Computed values

HSE predicts that a defect pair of Ga-site Mg and a P vacancy defect in cubic GaP (charge +1, spin 1/2, about C3v symmetry, nucleus: P with 4 Ga at 2.32 to 2.39 Å, 2.32 Å from the atom with the most spin, mean of 3 alike) (remark: this charge is never the stable one; the isotropic part lacks core polarization) has an isotropic ³¹P hyperfine coupling constant of 2.34 MHz and an axial hyperfine parameter b of phosphorus-31 (with A∥ = a + 2b) of 5.87 MHz.